tetragonal YSc2Rh3 in P4/mmm | r²SCAN | formation energy: -1.00 eV per atom
cubic TiMo2V in F-43m | HSE | formation energy: -0.02 eV per atom
Li2TlSb in Fm-3m | DFT-LDA | formation energy: -0.47 eV per atom
Cu2CdTiS2Se2 in Fmm2 | GGA-PBEsol | formation energy: -0.63 eV per atom
orthorhombic NbAu in Cmme | r²SCAN | formation energy: -0.15 eV per atom
tetragonal InB3N4 in P-4m2 | mBEEF | formation energy: -0.52 eV per atom
monoclinic trilithium niobate in C2/m | SCAN (remark: doubtful: it includes the strain energy of another functional's geometry) | formation energy: -2.55 eV per atom
trigonal ScTi in P-3m1, periodic 2/2 multilayer | DFT-LDA | formation energy: 0.07 eV per atom